Relaxed structures from a DFT study of an adlayer of NH3 on Al/Ru-terminated RuAl(110)

They can include metastable forms and reference structures, such as a clean host or a free molecule. Learned potentials proposed many of the starting structures, and made any amorphous part.

A slab (Al32H12N4Ru32), relaxed in rev-vdW-DF2 with the first 32 atoms held:
80
Lattice="10.3674 0 0 -3.4558 9.7744 0 0 0 22.5" pbc="T T F"
Ru 0.864 1.222 6
Al 3.456 1.222 6
Ru 6.048 1.222 6
Al 8.639 1.222 6
Al 0 3.665 6
Ru 2.592 3.665 6
Al 5.184 3.665 6
Ru 7.776 3.665 6
Ru -0.864 6.109 6
Al 1.728 6.109 6
Ru 4.32 6.109 6
Al 6.912 6.109 6
Al -1.728 8.553 6
Ru 0.864 8.553 6
Al 3.456 8.553 6
Ru 6.048 8.553 6
Al 0 0 8.116
Ru 2.592 0 8.116
Al 5.184 0 8.116
Ru 7.776 0 8.116
Ru -0.864 2.444 8.116
Al 1.728 2.444 8.116
Ru 4.32 2.444 8.116
Al 6.912 2.444 8.116
Al -1.728 4.887 8.116
Ru 0.864 4.887 8.116
Al 3.456 4.887 8.116
Ru 6.048 4.887 8.116
Ru -2.592 7.331 8.116
Al 0 7.331 8.116
Ru 2.592 7.331 8.116
Al 5.184 7.331 8.116
Ru 0.863 1.222 10.21
Al 3.447 1.21 10.236
Ru 6.047 1.222 10.202
Al 8.647 1.234 10.236
Al -0.008 3.655 10.231
Ru 2.591 3.666 10.203
Al 5.191 3.677 10.231
Ru 7.775 3.666 10.21
Ru -0.865 6.11 10.202
Al 1.736 6.121 10.236
Ru 4.319 6.11 10.21
Al 6.903 6.098 10.236
Al 3.447 8.542 10.231
Al -1.721 8.564 10.231
Ru 0.863 8.553 10.21
Ru 6.047 8.553 10.202
Al 5.179 0.008 12.294
Al 10.358 0.002 12.293
Al 1.738 2.44 12.295
Ru 4.327 2.448 12.296
Al 6.918 2.435 12.294
Ru 0.862 4.879 12.296
Al 3.447 4.889 12.294
Al 8.635 4.895 12.294
Ru -2.584 7.335 12.296
Al 0.007 7.322 12.294
Al 5.194 7.328 12.294
Ru 4.318 9.766 12.296
Ru -0.858 2.45 12.411
Ru 6.043 4.879 12.411
Ru 2.599 7.338 12.411
Ru -0.869 9.766 12.411
N 2.554 0.015 14.659
N 9.479 2.474 14.659
N 6.01 4.9 14.659
N 2.566 7.363 14.659
H 1.665 0.386 15
H 3.314 0.608 15.005
H 9.21 1.549 15.006
H 0.033 2.734 15.019
H 8.803 3.161 15
H 6.074 3.944 15.019
H 5.135 5.305 15
H 6.791 5.464 15.007
H 2.268 6.448 15.006
H 3.496 7.594 15.021
H 1.914 8.074 15
H -0.801 8.838 15.022

A slab (Al32H15N5Ru32), relaxed in rev-vdW-DF2 with the first 32 atoms held:
84
Lattice="10.3674 0 0 -3.4558 9.7744 0 0 0 22.5" pbc="T T F"
Ru 0.864 1.222 6
Al 3.456 1.222 6
Ru 6.048 1.222 6
Al 8.639 1.222 6
Al 0 3.665 6
Ru 2.592 3.665 6
Al 5.184 3.665 6
Ru 7.776 3.665 6
Ru -0.864 6.109 6
Al 1.728 6.109 6
Ru 4.32 6.109 6
Al 6.912 6.109 6
Al -1.728 8.553 6
Ru 0.864 8.553 6
Al 3.456 8.553 6
Ru 6.048 8.553 6
Al 0 0 8.116
Ru 2.592 0 8.116
Al 5.184 0 8.116
Ru 7.776 0 8.116
Ru -0.864 2.444 8.116
Al 1.728 2.444 8.116
Ru 4.32 2.444 8.116
Al 6.912 2.444 8.116
Al -1.728 4.887 8.116
Ru 0.864 4.887 8.116
Al 3.456 4.887 8.116
Ru 6.048 4.887 8.116
Ru -2.592 7.331 8.116
Al 0 7.331 8.116
Ru 2.592 7.331 8.116
Al 5.184 7.331 8.116
Ru 0.846 1.23 10.203
Ru 6.018 1.242 10.217
Al 8.61 1.194 10.231
Ru 2.621 3.644 10.22
Al 0.031 3.693 10.231
Ru 7.794 3.659 10.201
Ru -0.88 6.12 10.198
Al 1.711 6.071 10.231
Ru 4.306 6.124 10.202
Al 6.886 6.073 10.219
Ru 0.877 8.538 10.202
Ru 6.063 8.541 10.199
Al -1.702 8.59 10.223
Al 3.472 8.59 10.23
Al 3.431 1.187 10.269
Al 5.208 3.7 10.265
Ru 7.769 7.328 12.245
Al 10.343 0.003 12.288
Ru -0.862 2.445 12.273
Al 1.728 2.417 12.303
Al 6.918 2.467 12.293
Al -1.705 4.884 12.29
Al 3.478 4.902 12.297
Al 0.007 7.308 12.289
Ru 2.589 7.333 12.272
Al 5.169 7.35 12.291
Al 1.705 9.767 12.298
Ru 7.754 0.013 12.431
Ru 4.321 2.448 12.36
Ru 0.886 4.87 12.433
Ru 6.088 4.938 12.434
Ru -0.898 9.718 12.439
N 4.329 2.411 14.6
N 0.736 4.983 14.681
N 6.216 5.164 14.703
H -1.781 8.656 14.706
N -1.132 9.456 14.717
N 4.419 9.714 14.681
H 6.735 6.046 14.797
H 3.982 1.499 14.904
H 8.062 0.878 15.044
H 5.273 2.545 14.972
H 3.717 3.139 14.978
H -0.093 5.519 14.954
H 5.182 9.096 14.971
H 0.655 4.041 15.074
H 1.564 5.454 15.057
H 3.545 9.351 15.07
H 1.866 0.451 15.216
H 6.761 4.43 15.166
H 5.313 5.273 15.174
H -0.291 9.162 15.226

A slab (Al32H15N5Ru32), relaxed in rev-vdW-DF2 with the first 32 atoms held:
84
Lattice="10.3674 0 0 -3.4558 9.7744 0 0 0 22.5" pbc="T T F"
Ru 0.864 1.222 6
Al 3.456 1.222 6
Ru 6.048 1.222 6
Al 8.639 1.222 6
Al 0 3.665 6
Ru 2.592 3.665 6
Al 5.184 3.665 6
Ru 7.776 3.665 6
Ru -0.864 6.109 6
Al 1.728 6.109 6
Ru 4.32 6.109 6
Al 6.912 6.109 6
Al -1.728 8.553 6
Ru 0.864 8.553 6
Al 3.456 8.553 6
Ru 6.048 8.553 6
Al 0 0 8.116
Ru 2.592 0 8.116
Al 5.184 0 8.116
Ru 7.776 0 8.116
Ru -0.864 2.444 8.116
Al 1.728 2.444 8.116
Ru 4.32 2.444 8.116
Al 6.912 2.444 8.116
Al -1.728 4.887 8.116
Ru 0.864 4.887 8.116
Al 3.456 4.887 8.116
Ru 6.048 4.887 8.116
Ru -2.592 7.331 8.116
Al 0 7.331 8.116
Ru 2.592 7.331 8.116
Al 5.184 7.331 8.116
Ru 0.893 1.2 10.218
Ru 6.066 1.214 10.201
Al 8.669 1.249 10.23
Al -0.016 3.628 10.231
Al 5.158 3.629 10.218
Ru 2.579 3.68 10.201
Ru 7.76 3.676 10.199
Ru -0.85 6.095 10.203
Al 1.744 6.147 10.231
Ru 4.336 6.097 10.199
Al 6.938 6.146 10.224
Al 3.425 8.524 10.231
Ru 0.834 8.573 10.22
Ru 6.029 8.56 10.203
Al 3.48 1.257 10.264
Al -1.753 8.518 10.269
Ru 6.045 4.879 12.245
Al 5.19 0.024 12.296
Al 6.935 2.436 12.29
Al 1.748 2.458 12.293
Al -1.718 4.865 12.287
Ru 0.863 4.889 12.272
Al 3.444 4.907 12.291
Al -0.026 7.322 12.302
Al 5.16 7.33 12.29
Al 6.911 9.749 12.299
Ru 4.322 9.772 12.272
Ru 2.595 0.003 12.359
Ru -0.844 2.427 12.431
Ru 4.355 2.497 12.434
Ru 2.568 7.346 12.433
Ru 7.735 7.279 12.44
N -0.899 9.758 14.598
N 9.41 2.517 14.681
N 4.517 2.684 14.702
H 7.004 6.093 14.69
N 7.557 6.961 14.721
N 2.723 7.241 14.681
H 5.157 3.48 14.807
H -1.592 9.065 14.886
H 2.29 0.896 14.978
H -0.135 3.007 15.045
H 8.572 3.03 14.97
H 3.496 6.626 14.953
H 0.013 9.493 14.98
H 9.359 1.571 15.07
H 1.857 6.863 15.075
H 2.905 8.176 15.056
H 4.937 1.873 15.166
H 3.635 2.927 15.164
H -1.939 6.76 15.223
H 7.01 7.657 15.24

A slab (Al32H15N5Ru32), relaxed in rev-vdW-DF2 with the first 32 atoms held:
84
Lattice="10.3674 0 0 -3.4558 9.7744 0 0 0 22.5" pbc="T T F"
Ru 0.864 1.222 6
Al 3.456 1.222 6
Ru 6.048 1.222 6
Al 8.639 1.222 6
Al 0 3.665 6
Ru 2.592 3.665 6
Al 5.184 3.665 6
Ru 7.776 3.665 6
Ru -0.864 6.109 6
Al 1.728 6.109 6
Ru 4.32 6.109 6
Al 6.912 6.109 6
Al -1.728 8.553 6
Ru 0.864 8.553 6
Al 3.456 8.553 6
Ru 6.048 8.553 6
Al 0 0 8.116
Ru 2.592 0 8.116
Al 5.184 0 8.116
Ru 7.776 0 8.116
Ru -0.864 2.444 8.116
Al 1.728 2.444 8.116
Ru 4.32 2.444 8.116
Al 6.912 2.444 8.116
Al -1.728 4.887 8.116
Ru 0.864 4.887 8.116
Al 3.456 4.887 8.116
Ru 6.048 4.887 8.116
Ru -2.592 7.331 8.116
Al 0 7.331 8.116
Ru 2.592 7.331 8.116
Al 5.184 7.331 8.116
Ru 0.876 1.214 10.208
Ru 6.048 1.227 10.208
Al 8.637 1.206 10.233
Al 0.014 3.673 10.232
Ru 2.596 3.665 10.207
Al 5.174 3.651 10.22
Ru 7.778 3.663 10.198
Ru -0.869 6.108 10.208
Al 1.714 6.102 10.231
Ru 4.317 6.11 10.194
Al 6.922 6.122 10.22
Ru 6.049 8.549 10.207
Ru 0.853 8.56 10.206
Al 3.458 8.568 10.23
Al 3.461 1.23 10.272
Al -1.733 8.546 10.271
Al 5.173 0.024 12.288
Ru -0.842 2.431 12.293
Al 1.753 2.448 12.295
Al 6.945 2.441 12.287
Al -1.717 4.859 12.286
Al 3.442 4.919 12.278
Ru 6.043 4.889 12.267
Al -0.024 7.331 12.288
Ru 2.569 7.349 12.293
Al 5.151 7.331 12.277
Al 6.914 9.752 12.295
Ru 2.586 0.003 12.397
Ru 4.362 2.5 12.414
Ru 0.864 4.89 12.41
Ru 7.737 7.274 12.411
Ru 4.315 9.77 12.41
N 4.531 2.772 14.675
N 0.884 4.886 14.662
N 7.548 7.033 14.67
N -0.831 9.755 14.652
N 4.34 9.763 14.662
H 4.88 3.736 14.751
H 6.783 6.353 14.756
H 3.509 0.369 14.989
H 1.85 0.534 15.031
H 8.208 0.864 14.998
H 0.071 4.369 15.012
H 1.732 4.437 15.017
H 0.871 5.849 15.009
H -0.903 8.796 14.999
H 4.888 8.975 15.016
H 3.387 9.661 15.023
H 5.232 2.16 15.103
H -1.989 6.617 15.103
H 3.66 2.7 15.212
H 7.292 7.877 15.192

A slab (Al32H15N5Ru32), relaxed in rev-vdW-DF2 with the first 32 atoms held:
84
Lattice="10.3674 0 0 -3.4558 9.7744 0 0 0 22.5" pbc="T T F"
Ru 0.864 1.222 6
Al 3.456 1.222 6
Ru 6.048 1.222 6
Al 8.639 1.222 6
Al 0 3.665 6
Ru 2.592 3.665 6
Al 5.184 3.665 6
Ru 7.776 3.665 6
Ru -0.864 6.109 6
Al 1.728 6.109 6
Ru 4.32 6.109 6
Al 6.912 6.109 6
Al -1.728 8.553 6
Ru 0.864 8.553 6
Al 3.456 8.553 6
Ru 6.048 8.553 6
Al 0 0 8.116
Ru 2.592 0 8.116
Al 5.184 0 8.116
Ru 7.776 0 8.116
Ru -0.864 2.444 8.116
Al 1.728 2.444 8.116
Ru 4.32 2.444 8.116
Al 6.912 2.444 8.116
Al -1.728 4.887 8.116
Ru 0.864 4.887 8.116
Al 3.456 4.887 8.116
Ru 6.048 4.887 8.116
Ru -2.592 7.331 8.116
Al 0 7.331 8.116
Ru 2.592 7.331 8.116
Al 5.184 7.331 8.116
Ru 0.866 1.22 10.195
Al 3.469 1.23 10.231
Ru 6.052 1.223 10.208
Al 8.629 1.208 10.22
Al 0.009 3.68 10.22
Ru 2.587 3.666 10.207
Al 5.17 3.658 10.232
Ru 7.773 3.667 10.197
Ru -0.864 6.104 10.208
Ru 4.308 6.117 10.208
Al 6.914 6.124 10.231
Al -1.731 8.537 10.231
Ru 0.874 8.545 10.206
Ru 6.046 8.556 10.208
Al 1.722 6.102 10.272
Al 3.461 8.56 10.272
Al 5.209 0.001 12.289
Ru -0.859 2.441 12.268
Al 1.741 2.413 12.28
Al 6.9 2.473 12.285
Al 3.433 4.884 12.295
Ru 6.029 4.902 12.293
Al 8.609 4.887 12.284
Al 0.007 7.307 12.289
Al 5.178 7.354 12.295
Al -3.421 9.772 12.28
Ru -0.839 9.757 12.293
Ru 7.815 0.057 12.413
Ru 4.32 2.442 12.41
Ru 0.824 4.831 12.412
Ru -2.591 7.33 12.41
Ru 2.595 7.328 12.397
N 8.002 0.318 14.675
H 8.775 0.991 14.748
N 4.3 2.456 14.663
N 0.648 4.583 14.673
N 2.561 7.358 14.652
N 7.76 7.354 14.662
H 0.269 3.631 14.761
H 4.334 1.495 15.015
H 3.442 2.888 15.014
H 5.103 2.991 15.008
H 7.592 6.407 15.017
H 3.328 6.793 15.031
H 1.671 6.992 15
H -1.712 7.712 15.008
H 7.019 7.967 15.011
H 2.656 8.319 14.988
H 7.177 0.753 15.1
H -0.031 5.223 15.095
H 1.523 4.634 15.204
H 4.792 9.256 15.215

A slab (Al32H18N6Ru32), relaxed in rev-vdW-DF2 with the first 32 atoms held:
88
Lattice="10.3674 0 0 -3.4558 9.7744 0 0 0 22.5" pbc="T T F"
Ru 0.864 1.222 6
Al 3.456 1.222 6
Ru 6.048 1.222 6
Al 8.639 1.222 6
Al 0 3.665 6
Ru 2.592 3.665 6
Al 5.184 3.665 6
Ru 7.776 3.665 6
Ru -0.864 6.109 6
Al 1.728 6.109 6
Ru 4.32 6.109 6
Al 6.912 6.109 6
Al -1.728 8.553 6
Ru 0.864 8.553 6
Al 3.456 8.553 6
Ru 6.048 8.553 6
Al 0 0 8.116
Ru 2.592 0 8.116
Al 5.184 0 8.116
Ru 7.776 0 8.116
Ru -0.864 2.444 8.116
Al 1.728 2.444 8.116
Ru 4.32 2.444 8.116
Al 6.912 2.444 8.116
Al -1.728 4.887 8.116
Ru 0.864 4.887 8.116
Al 3.456 4.887 8.116
Ru 6.048 4.887 8.116
Ru -2.592 7.331 8.116
Al 0 7.331 8.116
Ru 2.592 7.331 8.116
Al 5.184 7.331 8.116
Ru 0.888 1.2 10.212
Ru 6.061 1.215 10.195
Al 8.669 1.244 10.219
Al 5.154 3.638 10.225
Ru 2.57 3.689 10.216
Ru 7.765 3.667 10.193
Ru -0.84 6.088 10.212
Ru 4.333 6.103 10.195
Al 6.941 6.132 10.22
Al 3.427 8.525 10.225
Ru 0.842 8.576 10.216
Ru 6.037 8.555 10.193
Al 3.472 1.26 10.267
Al -0.013 3.629 10.261
Al 1.744 6.147 10.267
Al -1.741 8.517 10.262
Al 5.179 0.052 12.293
Al 1.73 2.442 12.287
Al 6.916 2.44 12.267
Al 8.65 4.838 12.281
Al 3.451 4.939 12.293
Ru 6.056 4.885 12.257
Al 0.002 7.329 12.288
Al 5.188 7.327 12.267
Al 6.922 9.726 12.281
Ru 4.328 9.773 12.257
Ru 9.491 2.377 12.423
Ru 4.33 2.518 12.435
Ru 0.867 4.884 12.364
Ru 7.763 7.264 12.424
Ru 2.602 7.404 12.436
Ru -0.861 9.771 12.364
N 2.569 0.06 14.607
N 0.845 4.946 14.606
N 9.261 2.228 14.688
N 4.727 2.657 14.704
H 5.366 3.466 14.705
N 7.532 7.11 14.689
N 3.001 7.55 14.706
H 3.634 8.364 14.698
H 8.798 1.317 14.806
H 7.075 6.196 14.803
H 2.829 1.006 14.896
H 1.148 5.88 14.893
H 1.495 4.257 14.998
H -0.089 4.771 14.988
H -0.206 9.175 14.998
H -1.812 9.617 14.987
H 5.236 1.852 15.087
H 8.633 2.947 15.065
H 3.519 6.751 15.091
H 6.898 7.823 15.067
H -0.237 2.223 15.232
H -1.967 7.109 15.235
H 3.944 2.886 15.329
H 2.221 7.776 15.334

A slab (Al32H18N6Ru32), relaxed in rev-vdW-DF2 with the first 32 atoms held:
88
Lattice="10.3674 0 0 -3.4558 9.7744 0 0 0 22.5" pbc="T T F"
Ru 0.864 1.222 6
Al 3.456 1.222 6
Ru 6.048 1.222 6
Al 8.639 1.222 6
Al 0 3.665 6
Ru 2.592 3.665 6
Al 5.184 3.665 6
Ru 7.776 3.665 6
Ru -0.864 6.109 6
Al 1.728 6.109 6
Ru 4.32 6.109 6
Al 6.912 6.109 6
Al -1.728 8.553 6
Ru 0.864 8.553 6
Al 3.456 8.553 6
Ru 6.048 8.553 6
Al 0 0 8.116
Ru 2.592 0 8.116
Al 5.184 0 8.116
Ru 7.776 0 8.116
Ru -0.864 2.444 8.116
Al 1.728 2.444 8.116
Ru 4.32 2.444 8.116
Al 6.912 2.444 8.116
Al -1.728 4.887 8.116
Ru 0.864 4.887 8.116
Al 3.456 4.887 8.116
Ru 6.048 4.887 8.116
Ru -2.592 7.331 8.116
Al 0 7.331 8.116
Ru 2.592 7.331 8.116
Al 5.184 7.331 8.116
Ru 0.879 1.211 10.203
Ru 6.053 1.228 10.205
Al 8.636 1.206 10.22
Al 0.014 3.675 10.223
Ru 2.592 3.665 10.204
Al 5.17 3.656 10.223
Ru 7.776 3.665 10.189
Ru -0.869 6.102 10.205
Ru 4.304 6.12 10.203
Al 6.915 6.125 10.22
Ru 0.864 8.553 10.216
Ru 6.048 8.553 10.204
Al 3.471 1.228 10.266
Al 1.712 6.103 10.266
Al -1.728 8.537 10.264
Al 3.456 8.568 10.264
Al 5.204 0.032 12.286
Ru -0.839 2.422 12.27
Al 1.768 2.42 12.279
Al 6.932 2.472 12.274
Al 3.416 4.91 12.279
Ru 6.023 4.908 12.27
Al 8.619 4.858 12.274
Al -0.021 7.299 12.286
Al 5.151 7.359 12.281
Al -3.423 9.746 12.281
Ru 7.811 0.053 12.408
Ru 4.361 2.497 12.414
Ru 0.822 4.834 12.414
Ru 7.74 7.277 12.408
Ru 2.566 7.35 12.383
Ru -0.838 9.755 12.383
N 2.581 0.035 14.633
N 2.603 7.295 14.633
N 7.993 0.267 14.672
N 4.529 2.81 14.682
H 0.179 3.606 14.705
H 5.004 3.724 14.706
N 0.656 4.52 14.682
N 7.559 7.063 14.672
H 8.684 1.022 14.768
H 6.867 6.308 14.768
H 1.739 0.521 14.961
H 3.402 0.545 14.969
H 1.783 6.784 14.968
H 3.446 6.809 14.961
H 2.584 8.234 15.038
H -0.857 8.87 15.037
H 7.133 0.571 15.141
H -1.948 6.758 15.14
H 5.126 2.141 15.182
H 3.642 2.898 15.191
H 1.543 4.429 15.191
H 0.06 5.188 15.184
H 7.201 7.893 15.156
H 4.896 9.211 15.155

A slab (Al32H18N6Ru32), relaxed in rev-vdW-DF2 with the first 32 atoms held:
88
Lattice="10.3674 0 0 -3.4558 9.7744 0 0 0 22.5" pbc="T T F"
Ru 0.864 1.222 6
Al 3.456 1.222 6
Ru 6.048 1.222 6
Al 8.639 1.222 6
Al 0 3.665 6
Ru 2.592 3.665 6
Al 5.184 3.665 6
Ru 7.776 3.665 6
Ru -0.864 6.109 6
Al 1.728 6.109 6
Ru 4.32 6.109 6
Al 6.912 6.109 6
Al -1.728 8.553 6
Ru 0.864 8.553 6
Al 3.456 8.553 6
Ru 6.048 8.553 6
Al 0 0 8.116
Ru 2.592 0 8.116
Al 5.184 0 8.116
Ru 7.776 0 8.116
Ru -0.864 2.444 8.116
Al 1.728 2.444 8.116
Ru 4.32 2.444 8.116
Al 6.912 2.444 8.116
Al -1.728 4.887 8.116
Ru 0.864 4.887 8.116
Al 3.456 4.887 8.116
Ru 6.048 4.887 8.116
Ru -2.592 7.331 8.116
Al 0 7.331 8.116
Ru 2.592 7.331 8.116
Al 5.184 7.331 8.116
Ru 0.864 1.222 10.189
Al 3.47 1.231 10.223
Ru 6.048 1.222 10.204
Al 8.626 1.212 10.222
Al 0.003 3.681 10.22
Ru 2.587 3.658 10.205
Ru 7.76 3.676 10.203
Ru -0.864 6.109 10.204
Ru 4.32 6.109 10.216
Al -1.731 8.537 10.22
Ru 0.879 8.542 10.203
Ru 6.053 8.559 10.205
Al 5.169 3.659 10.265
Al 1.727 6.093 10.264
Al 6.912 6.125 10.264
Al 3.471 8.559 10.265
Al 0.021 0.029 12.274
Al 1.708 2.414 12.274
Al 6.872 2.466 12.28
Ru 9.478 2.464 12.27
Al 3.435 4.856 12.286
Al 8.606 4.916 12.28
Al 0.034 7.301 12.28
Al 5.205 7.362 12.286
Ru -0.838 9.754 12.271
Al 1.768 9.751 12.28
Ru 7.817 0.053 12.413
Ru 4.279 2.39 12.413
Ru 0.828 4.832 12.41
Ru 6.022 4.906 12.383
Ru 2.618 7.311 12.383
Ru -2.556 7.385 12.409
N 6.061 4.859 14.633
N 2.578 7.357 14.633
N 7.976 0.354 14.679
H 3.646 1.174 14.716
H 8.448 1.27 14.717
N 4.118 2.088 14.68
N 0.633 4.612 14.674
N -2.361 7.605 14.673
H -0.068 3.863 14.757
H -1.66 8.354 14.758
H 6.887 4.346 14.96
H 5.224 4.387 14.982
H 6.084 5.804 15.026
H 2.552 6.413 15.025
H 3.416 7.827 14.983
H 1.753 7.873 14.96
H 1.485 4.292 15.149
H 7.154 7.924 15.148
H 7.085 0.432 15.183
H 5.008 2.009 15.184
H 3.522 2.762 15.175
H 0.278 5.441 15.162
H -2.007 6.775 15.162
H 5.117 9.456 15.174

A slab (Al32H18N6Ru32), relaxed in rev-vdW-DF2 with the first 32 atoms held:
88
Lattice="10.3674 0 0 -3.4558 9.7744 0 0 0 22.5" pbc="T T F"
Ru 0.864 1.222 6
Al 3.456 1.222 6
Ru 6.048 1.222 6
Al 8.639 1.222 6
Al 0 3.665 6
Ru 2.592 3.665 6
Al 5.184 3.665 6
Ru 7.776 3.665 6
Ru -0.864 6.109 6
Al 1.728 6.109 6
Ru 4.32 6.109 6
Al 6.912 6.109 6
Al -1.728 8.553 6
Ru 0.864 8.553 6
Al 3.456 8.553 6
Ru 6.048 8.553 6
Al 0 0 8.116
Ru 2.592 0 8.116
Al 5.184 0 8.116
Ru 7.776 0 8.116
Ru -0.864 2.444 8.116
Al 1.728 2.444 8.116
Ru 4.32 2.444 8.116
Al 6.912 2.444 8.116
Al -1.728 4.887 8.116
Ru 0.864 4.887 8.116
Al 3.456 4.887 8.116
Ru 6.048 4.887 8.116
Ru -2.592 7.331 8.116
Al 0 7.331 8.116
Ru 2.592 7.331 8.116
Al 5.184 7.331 8.116
Ru 0.87 1.218 10.189
Ru 6.034 1.232 10.203
Al 8.629 1.206 10.231
Al 0.012 3.681 10.232
Ru 2.602 3.659 10.2
Ru 7.778 3.664 10.2
Ru -0.877 6.119 10.203
Al 1.718 6.093 10.231
Ru 4.326 6.105 10.189
Ru 6.058 8.546 10.201
Ru 0.867 8.551 10.2
Al 3.468 8.568 10.232
Al 3.452 1.214 10.272
Al 5.19 3.672 10.272
Al 6.908 6.101 10.272
Al -1.721 8.559 10.272
Al -0.001 0.015 12.261
Al 5.189 0.001 12.268
Ru -0.864 2.444 12.293
Al 1.715 2.441 12.262
Al 6.913 2.441 12.27
Al -1.724 4.888 12.268
Al 3.455 4.902 12.261
Al 0.001 7.328 12.269
Ru 2.592 7.331 12.293
Al 5.171 7.328 12.263
Ru 2.578 0.012 12.422
Ru 7.777 0 12.414
Ru 4.33 2.438 12.408
Ru 0.865 4.887 12.414
Ru 6.033 4.899 12.42
Ru -2.582 7.326 12.407
N 3.921 2.741 14.639
N 7.384 7.631 14.639
N 7.748 0.013 14.67
N 6.426 4.637 14.668
N 0.836 4.903 14.67
N -0.474 9.518 14.669
H 3.932 3.748 14.836
H -2.961 8.638 14.832
H 3.924 0.096 14.869
H 2.978 2.4 14.855
H 6.439 3.636 14.893
H 7.368 4.987 14.873
H 6.438 7.3 14.861
H -0.454 8.517 14.891
H 8.612 0.418 15.045
H 6.964 0.593 14.983
H 0.719 3.953 15.038
H 1.691 5.33 15.042
H 0.039 5.465 14.982
H 4.152 8.839 15.034
H 2.32 0.207 15.305
H 4.58 2.284 15.282
H 5.759 5.105 15.296
H -2.326 7.169 15.28

A slab (Al32H21N7Ru32), relaxed in rev-vdW-DF2 with the first 32 atoms held:
92
Lattice="10.3674 0 0 -3.4558 9.7744 0 0 0 22.5" pbc="T T F"
Ru 0.864 1.222 6
Al 3.456 1.222 6
Ru 6.048 1.222 6
Al 8.639 1.222 6
Al 0 3.665 6
Ru 2.592 3.665 6
Al 5.184 3.665 6
Ru 7.776 3.665 6
Ru -0.864 6.109 6
Al 1.728 6.109 6
Ru 4.32 6.109 6
Al 6.912 6.109 6
Al -1.728 8.553 6
Ru 0.864 8.553 6
Al 3.456 8.553 6
Ru 6.048 8.553 6
Al 0 0 8.116
Ru 2.592 0 8.116
Al 5.184 0 8.116
Ru 7.776 0 8.116
Ru -0.864 2.444 8.116
Al 1.728 2.444 8.116
Ru 4.32 2.444 8.116
Al 6.912 2.444 8.116
Al -1.728 4.887 8.116
Ru 0.864 4.887 8.116
Al 3.456 4.887 8.116
Ru 6.048 4.887 8.116
Ru -2.592 7.331 8.116
Al 0 7.331 8.116
Ru 2.592 7.331 8.116
Al 5.184 7.331 8.116
Ru 0.875 1.214 10.184
Ru 6.039 1.235 10.199
Al 8.63 1.203 10.224
Al 0.014 3.681 10.224
Ru 2.598 3.658 10.199
Ru 7.776 3.665 10.193
Ru -0.879 6.113 10.199
Ru 4.307 6.118 10.203
Ru 0.876 8.544 10.206
Ru 6.057 8.549 10.199
Al 3.462 1.213 10.263
Al 5.185 3.682 10.273
Al 1.713 6.091 10.263
Al 6.897 6.103 10.273
Al -1.718 8.55 10.263
Al 3.467 8.572 10.263
Al 0.026 0.008 12.253
Al 5.213 0.009 12.264
Ru -0.863 2.443 12.273
Al 1.729 2.417 12.253
Al 6.903 2.462 12.255
Al 3.43 4.894 12.26
Al 8.619 4.889 12.255
Al 0.001 7.3 12.264
Al 5.169 7.352 12.26
Ru 7.812 0.051 12.418
Ru 4.33 2.437 12.405
Ru 0.828 4.836 12.418
Ru 6.012 4.913 12.432
Ru -2.582 7.324 12.404
Ru 2.587 7.334 12.379
Ru -0.854 9.767 12.401
N 3.965 2.743 14.644
N 2.547 7.362 14.628
N 7.375 7.566 14.643
N -0.584 9.577 14.649
N 8 0.299 14.69
N 0.657 4.576 14.69
N 6.492 4.574 14.676
H 8.733 1.019 14.766
H 0.221 3.645 14.766
H 4.038 3.753 14.811
H 7.452 4.895 14.85
H 6.446 7.161 14.81
H 3.794 0.16 14.917
H 3.012 2.46 14.903
H 6.506 3.562 14.851
H -0.615 8.587 14.918
H 7.325 8.558 14.903
H 3.332 6.805 14.985
H 1.678 6.96 14.992
H 2.638 8.315 14.993
H 7.146 0.688 15.108
H 0.006 5.252 15.108
H 2.158 0.307 15.191
H 1.522 4.575 15.245
H 4.833 9.258 15.245
H 4.621 2.267 15.277
H -2.326 7.105 15.277
H 5.879 5.009 15.378
